Computed values

compound & case & functional & remark & binding energy of both co-adsorbed molecules before reaction, negative if bound [eV] & energy of the separated products relative to the separated reactants [eV] & pre-desorption reaction energy, from separated reactants to adsorbed products [eV] & total desorption energy of the two gaseous products [eV] \\
\hline
silanol-terminated SiO2(101) in the α-cristobalite structure, α_OH = 4.9 OH/nm² (single silanols only) & reaction O-HfCl3* + H2O + H2O → O-HfCl2(OH)* + HCl + H2O (co-reactant's ligand exchange; following O-H* + HfCl4 → O-HfCl3* + HCl; the grafted Hf is bonded to one O and one OH of the surface), 1.63 nm² supercell & HSE06-D3(BJ)//r2SCAN+rVV10 & not checked against measurements & -1.77 & 0.30 & -0.52 & 0.82 \\